Compound & Space group & System & Theory & Net magnetic moment [μB per atom] \\
\hline
trigonal Rb2AgCrI6 & P-3m1, no. 164 & ferromagnetic & HSE06 & 0.30 \\
MgVN2 & P63/mmc & - & r2SCAN+SOC & 0.23 \\